DFT results

C2CeNi (space group Amm2, #38) | r²SCAN | mass density: 7.02 g/cm3 | E_hull (compound itself excluded from the hull): -46 meV atom⁻¹ | cohesion energy: 6.30 eV atom⁻¹
ordered ZnTe0.5Se0.5 (space group R3m, #160) | HSE06 | theoretical band gap Eg: 1.55 eV; vs expt.: ZnTe0.5Se0.5 (alloy, F-43m): band gap = 2.12 eV